Within rev-vdW-DF2, the band of the bend of OH bonded to Si (mixed with the motion of the slab's own bonds; Si-O stretch of OH bonded to Si; the 2nd highest in wavenumber of 3 such; one mode per cell) at the reacting site before the step O-H* + SiMe3(NMe2) → O-SiMe2(NMe2)* + CH4 on amorphous SiO2 slab bearing 4.1 OH per square nanometer of surface (computational cell 1.5 nm² in area) (remark: such values missed their lab check in r2SCAN+rVV10; one small patch, and a learned potential made the glass; less sure, as it couples to atoms that were held) is found to have a harmonic vibrational wavenumber ν̃ of 851 cm-1. The band of the antisymmetric Si-O stretch of O bonded to Ga and Si (one mode per cell) at the reacting site after the step O-H* + O-Si(SiCl3)Cl2* → (O)2Si(SiCl3)Cl* + HCl (earlier: Si2Cl6 binds at O-H and loses Cl as HCl; SiCl3 = trichlorosilyl) on amorphous InGaZnO4 slab bearing 6.9 OH per square nanometer of surface (computational cell 1.2 nm² in area) was studied in PBEsol (remark: such values missed their lab check in r2SCAN+rVV10; one small patch, and a learned potential made the glass; another conformer than in r2SCAN+rVV10; the product may have lower forms), where its harmonic vibrational wavenumber ν̃ equals 996 cm-1. Within r2SCAN, a Hf dopant on a La site neighboring an O self-interstitial (Hf_La–O_i) in A-type lanthana (charge -1, C3 but nearly C3v symmetry, local vibrational mode: the 4th highest of 4, mainly a stretch of Hf-O) (remark: its lab check passed, but had no case like this; the structure may be metastable in r2SCAN; may lie within the host's longitudinal optical band) is found to have an ω_harm of 560 cm-1. The band of the bend of GeH bonded to three Si (mixed with the bend of SiH bonded to four Si; 2 modes per cell) at the reacting site before the step H* + H* → H2(g) (at an adatom and the nearest rest atom (Si-H and Ge-H)) on otherwise clean Si(111)-2×2 with adatoms (computational cell 1.5 nm² in area) was studied in r2SCAN+rVV10, where its harmonic vibrational frequency (intensity-weighted average) equals 580 cm-1 and its harmonic freq. (deuterated, H → D) equals 420 cm-1. Within PBEsol at r2SCAN's lattice, a Be dopant on an In site (Be_In) in zinc-blende indium phosphide (charge -1, Td symmetry, local vibrational mode: the highest of 2, 3-fold degenerate) is found to have a harmonic frequency calculated in the 64-atom host supercell with one k-point of 464 cm-1. The band of the in-plane vibration of H bonded to three Ru (the higher in wavenumber of 2 such; one mode per cell) at the reacting site after the step Pt(MeCp)Me3 → C9H15Pt* + H* (Pt(MeCp)Me3 dissociates at a C-H bond of the ring's methyl) on Ru(0001) with 0.25 ML of O in hcp hollows, (2×2) (computational cell 1.0 nm² in area) was studied in rev-vdW-DF2 (remark: such values missed their lab check in r2SCAN+rVV10; the product may have lower forms), where its harmonic vibrational wavenumber ν̃ equals 837 cm-1. Within PBEsol, the band of the symmetric C-H stretch of CH2 bonded to two C (one mode per cell) at the reacting site after the step O-H* + Si(nPr)Cl3 → O-Si(nPr)Cl2* + HCl on surface-hydroxylated α-Al2O3(0001) with bridge-bonded OH at an areal density of 15.3 nm⁻² (computational cell 1.4 nm² in area) (remark: such values missed their lab check in r2SCAN+rVV10; the product may have lower forms) is found to have a harmonic vibrational wavenumber ν̃ of 2958 cm-1. The band of the rock of CH3 bonded to Si (mixed with the antisymmetric Si-C stretch of CH3 bonded to Si; bend of OH bonded to two Zr; the 3rd highest in wavenumber of 3 such; 2 modes per cell) at the reacting site after the step O-H* + SiMe3(NMe2) → O-SiMe3* + HNMe2 on hydroxylated (001) face of monoclinic-phase ZrO2 with bridge-bonded OH at an areal density of 7.5 nm⁻² (computational cell 1.1 nm² in area) was studied in r2SCAN+rVV10 (remark: such values missed their lab check in r2SCAN+rVV10; the product may have lower forms), where its harmonic vibrational frequency (intensity-weighted average) equals 680 cm-1 and its harmonic freq. (deuterated, H → D) equals 531 cm-1. The band of the C-C stretch of CH bonded to two C (mixed with the C-C stretch of CH bonded to two C and Cu; bend of CH bonded to two C and Cu; one mode per cell) at the reacting site after the step RuCp2 → Ru(C5H5)* + C5H5* on uncovered (111) face of copper (computational cell 0.9 nm² in area) was studied in r2SCAN+rVV10 (remark: such values missed their lab check in r2SCAN+rVV10; the product may have lower forms), where its harmonic vibrational wavenumber ν̃ equals 1345 cm-1 and its harmonic freq. (deuterated, H → D) equals 1316 cm-1. Within HSE06 at r2SCAN's lattice, a Si dopant on an In site neighboring an O self-interstitial (Si_In–O_i) in bixbyite indium(III) oxide (charge +2, C1 symmetry, local vibrational mode: the highest of 5, mainly a stretch of O-O) (remark: its lab check passed, but had no case like this) is found to have an ω_harm of 1214 cm-1. Within HSE06 at r2SCAN's lattice, a Na dopant on a Ga site (Na_Ga) in wurtzite gallium nitride in P6_3mc (charge +1, C3v symmetry, local vibrational mode: the highest of 3, 2-fold degenerate, in a phonon gap) (remark: its lab check passed, but had no case like this; the ground state's spin is unsure) is found to have an ω_harm of 471 cm-1. Within r2SCAN, a C substitutional neighboring the F interstitial (C_Ge–F_i) in diamond-cubic germanium in Fd-3m (at the measured lattice, charge +1, Cs symmetry, local vibrational mode: the highest of 4) is found to have an ω_harm of 587 cm-1, a harmonic frequency calculated in the 64-atom host supercell with one k-point of 576 cm-1 and a harmonic wavenumber ν̃ with the defect's carbon-12 atom replaced by carbon-13 of 567 cm-1. Within r2SCAN, a Si dopant on an Y site neighboring a vacancy on the O sublattice (Si_Y–V_O) in C-type yttria (charge +3, C1 symmetry, local vibrational mode: the 4th highest of 4, mainly a stretch of O-Si) (remark: its lab check passed, but had no case like this) is found to have an ω_harm of 750 cm-1, a harmonic frequency with the defect's ²⁸Si replaced by ³⁰Si of 746 cm-1 and a harmonic frequency ω with an O atom 1.68 Å away from the defect's Si labeled as ¹⁸O instead of ¹⁶O of 730 cm-1. Within r2SCAN+rVV10, the band of the torsion of CH3 bonded to C (mixed with the rock of CH3 bonded to C; skeletal bend at Ru bonded to six C and N; one mode per cell) at the reacting site after the step Ru(dmbd)(CO)3 → Ru(dmbd)(CO)2* + CO (dmbd = 2,3-dimethylbutadiene) on β-Si3N4(0001) with NH2 and NH coverages of 6.0 and 6.0 nm⁻² (computational cell 1.5 nm² in area) (remark: such values missed their lab check in r2SCAN+rVV10; the product may have lower forms) is found to have a harmonic vibrational wavenumber ν̃ of 326 cm-1 and a harmonic freq. (deuterated, H → D) of 279 cm-1. Within r2SCAN+rVV10, the band of the antisymmetric stretch of H bonded to Mo and Si (mixed with the symmetric stretch of H bonded to Mo and Si; the higher in wavenumber of 2 such; one mode per cell) at the reacting site before the step SiH2Cl* → SiH2* + Cl* (earlier: SiH2Cl2 dissociates at its bond to Cl) on uncovered (110) face of molybdenum (computational cell 1.1 nm² in area) (remark: such values missed their lab check in r2SCAN+rVV10) is found to have a harmonic vibrational wavenumber ν̃ of 1178 cm-1 and a harmonic freq. (deuterated, H → D) of 845 cm-1. The band of the rock of CH3 bonded to C (mixed with the wag of CH2 bonded to C and Zn; the 2nd highest in wavenumber of 3 such; one mode per cell) at the reacting site before the step ZnEt* → Zn* + Et* (earlier: ZnEt2 dissociates at its bond to Et) on bare Ir(111) (1.0 nm² cell) was studied in PBEsol (remark: such values missed their lab check in r2SCAN+rVV10), where its harmonic vibrational wavenumber ν̃ equals 1094 cm-1.